First-principles data

Formula & Space group & Case & Method & Remark & Vertical transition energy for radiative electron capture, initial charge state +1 [eV] & E$_{opt}$ (vertical), electron photoionization to the conduction band from charge 0 [eV] & Vertical emission energy for radiative capture of a hole by the defect in charge state 0 [eV] & Vertical optical transition energy for hole ionization at q = +1 [eV] \\
\hline
4H-silicon carbide & P6$_3$mc & substitutional Nb on the Si site, Si_k site, net magnetic moment 0 μB when the charge is +1 and 1 μB when it is 0 & DD-r²SCAN & such values missed their lab check & 0.94 & 1.66 & 1.84 & 2.57 \\